With r2SCAN+rVV10, we obtain for the reaction In-O + H2O → In-OH + H-O of one molecule with one In-O bond in amorphous-phase In2O3 (at one 2.02 Å bond picked for a low transition state, with the attacked In bonded to 6 O, and the leaving O to 3 In at angles of 98° and 138° to the bond, before the molecule comes) (remark: a learned potential made the glass) a q_Bader(attacked In) of 1.89 e and a Bader charge of the leaving oxygen of -1.27 e.
Calculations on the reaction In-O + H2O → In-OH + H-O of one molecule with one In-O bond in amorphous-phase InGaZnO4 (at one 2.27 Å bond picked as typical, with the attacked In bonded to 6 O, and the leaving O to 2 Ga, 1 Zn and 1 In at angles of 95°, 96° and 96° to the bond, with the molecule beside it, before it reacts) with r2SCAN+rVV10 (remark: a learned potential made the glass; other bonds change too) yield a q_Bader(attacked In) of 1.94 e, a Bader charge of the leaving oxygen of -1.30 e, a partial charge (Bader) on the molecule's O of -1.32 e and a Bader charge q(H) of the transferred atom of 0.61 e.